| formula | space group | method | remark | result |
|---|---|---|---|---|
| LiPb2MnO6 | R3 | r²SCAN | - | average volume per atom 11.9 Å³/atom |
| RhZnIn | Cmcm | r²SCAN | elastically unstable | mass per unit volume 9.42 g cm⁻³ |
| YAgGe2S6 | C2/c | r²SCAN | - | distance between the nearest germanium and sulfur atoms 2.20 angstrom; distance between the nearest silver and sulfur atoms 2.50 angstrom; distance between the nearest yttrium and sulfur atoms 2.71 angstrom |
| Sr3Ga2(SeO3)6 | R-3c | r²SCAN | - | electron density-of-states effective mass 2.5 m₀; effective density of states for electrons at T = 300 K 1e+20 per cm³; splitting between the lowest and second-lowest conduction bands 0.00 eV; valence-band hole effective mass 17 m₀; mh* (DOS) 14 m₀; effective density of states in the valence band at 300 K 1.3e+21 per cm³ |